DFT results

Within HSE06 (partly with r²SCAN force constants) + T-matrix and Boltzmann transport, V on Si's site in 4H-SiC in P63mc (4H polytype, quasi-cubic (k) Si site, charge +1, no free-carrier scattering, 1e20 defects/cm³, averaged over directions) (remark: the same calculation in r2SCAN missed its lab check on dopants that give free carriers; the defect's scattering is probably a little low; from a small supercell, whose images affect the defect strongly) is found to have a thermal conductivity (lattice part, 200 K) of 472 W m⁻¹ K⁻¹, a thermal conductivity (lattice part, 400 K) of 189 W m⁻¹ K⁻¹ and a thermal conductivity (lattice part, 600 K) of 124 W m⁻¹ K⁻¹.
Interstitial Fe in C in Fd-3m (neutral, 2 unpaired electrons, 1e20 defects/cm³) was studied in HSE06 (partly with r²SCAN force constants) + T-matrix and Boltzmann transport (remark: the same calculation in r2SCAN missed its lab check; leaves out scattering by the defect's spin or reorientation; from a small supercell, whose images affect the defect strongly), where its thermal conductivity (lattice part, 200 K) equals 732 W m⁻¹ K⁻¹, its thermal conductivity (lattice part, 400 K) equals 359 W m⁻¹ K⁻¹ and its thermal conductivity (lattice part, 600 K) equals 325 W m⁻¹ K⁻¹.
Interstitial Ta in wurtzite AlN in P63mc (charge +5, no free-carrier scattering, 1e20 defects/cm³, averaged over directions) was studied in HSE06 (partly with r²SCAN force constants) + T-matrix and Boltzmann transport (remark: the same calculation in r2SCAN missed its lab check on dopants that give free carriers; the defect's scattering is probably a little low), where its thermal conductivity (lattice part, 200 K) equals 89.4 W m⁻¹ K⁻¹, its thermal conductivity (lattice part, 400 K) equals 61.3 W m⁻¹ K⁻¹ and its thermal conductivity (lattice part, 600 K) equals 49.4 W m⁻¹ K⁻¹.
Arsenic at an interstitial site in silicon (1×10²⁰ cm⁻³ of defects in the +1 charge state, neglecting phonon-carrier scattering) was studied in PBEsol (partly with r²SCAN force constants) + T-matrix and Boltzmann transport (remark: the same calculation in r2SCAN missed its lab check on dopants that give free carriers; from a small supercell, whose images affect the defect strongly), where its thermal conductivity (lattice part, 200 K) equals 75.9 W m⁻¹ K⁻¹, its thermal conductivity (lattice part, 400 K) equals 42.7 W m⁻¹ K⁻¹ and its thermal conductivity (lattice part, 600 K) equals 30.6 W m⁻¹ K⁻¹.